Computed values

Calculations on a (10-10)-oriented surface of Y3Pt2AgIn3 (P-62m) (20.0 Å thick) with r²SCAN+rVV10+SOC (remark: doubtful) yield an average DOS within approximately ±0.2 eV of the Fermi level of 0.503 states/eV per atom.
Calculations on the (110) surface of Ta4Nb4Mo (I4/mmm) (13.8 Å film) with r²SCAN+SOC yield an average DOS within approximately ±0.2 eV of the Fermi level of 1.207 states/eV per atom.